Calculated properties

compound, space group, theory, theoretical bandgap [eV]
Mg3ZnIn4As4Se4, R3m, CAM-B3LYP, 3.65